SrScSn2Si2 [Amm2] (-0.5% biaxial strain in the (001) plane) was studied in revTPSS, where its density of states within about 0.2 eV of the Fermi energy equals 0.425 states/eV per atom.

Within r²SCAN, Ta₃Ge₄Si₂ [C222] (+2% [001] uniaxial strain) is found to have a density of states within about 0.2 eV of the Fermi energy of 0.375 states/eV per atom and a σ (uniaxial, tension positive) of 7.800 GPa.

Within GGA-PBEsol, CoNi₂Pd₂ [R3m] (constrained to the CoNi₂Cu₂ lattice) is found to have a density of states within about 0.2 eV of the Fermi energy of 1.087 states/eV per atom, a degree of spin polarisation around E_F of -62.91 % and a highest spin moment of any atom of 1.739 Bohr magnetons.

Ta₃W₂C₅ [I4/mmm] was studied in GGA-PBE, where its density of states within about 0.2 eV of the Fermi energy equals 0.346 states/eV per atom.

Within GGA-PBE, RuAl₂Co [Fm3̄m] (pressurized to 5 GPa) is found to have a density of states within about 0.2 eV of the Fermi energy of 0.494 states/eV per atom and a mean carrier speed at the Fermi energy of 4.824 10⁵ m/s.

ZrMoN₂ [P6̄m2] was studied in PW91, where its density of states within about 0.2 eV of the Fermi energy equals 0.523 states/eV per atom and its mean carrier speed at the Fermi energy equals 2.615 10⁵ m/s.

murashkoite (iron(III) phosphide) (sheared by +1.12% between the [010] and [001] axes) was studied in GGA-PBE (remark: doubtful), where its density of states within about 0.2 eV of the Fermi energy equals 0.216 states/eV per atom.

Within r²SCAN, CsCl-type TiFe (remark: doubtful) is found to have a density of states within about 0.2 eV of the Fermi energy of 0.202 states/eV per atom and a mean carrier speed at the Fermi energy of 5.314 10⁵ m/s.

SnGe [Cm] (+0.5% biaxial strain in the (001) plane) was studied in GGA-PBE, where its density of states within about 0.2 eV of the Fermi energy equals 0.437 states/eV per atom, its E_strain equals 0.339 meV per atom and its avg. in-plane stress (+ = tension) equals 0.496 GPa.

Within DFT-LDA, Au [Fm-3m] is found to have a density of states within about 0.2 eV of the Fermi energy of 0.280 states/eV per atom, a mean carrier speed at the Fermi energy of 13.46 10⁵ m/s, an isotropic shear modulus μ (Hill approximation) of 25.23 GPa, an E_VRH of 72.56 GPa, a second-order elastic constant C11 of 213.7 GPa and a second-order elastic constant C12 of 186.0 GPa. In the lab, Au (Fm-3m) shows a shear modulus of 27 GPa (polycrystal, pure, annealed), a Young's modulus of 77 GPa (293 K), a C11 of 192.3 GPa (single crystal, 300 K, adiabatic) and a C12 of 163.1 GPa (fcc, 300 K).

V₂CSi [R3̄m] (constrained to the Ta₂CSi lattice) was studied in r²SCAN, where its density of states within about 0.2 eV of the Fermi energy equals 1.088 states/eV per atom and its mean carrier speed at the Fermi energy equals 2.817 10⁵ m/s.

Within PBE+D3(BJ), SbVSe₄ [P6̄m2] is found to have a density of states within about 0.2 eV of the Fermi energy of 0.430 states/eV per atom, a degree of spin polarisation around E_F of -23.59 % and a highest spin moment of any atom of 0.965 Bohr magnetons.